First-principles data

crystal, space group, method, average bond length from Bi to its 3 closest atoms [Å], average bond length from Sb to its 3 closest atoms [Å]
Cu4Bi3SbS8, "Pm, No. 6", PBEsol, 2.639, 2.570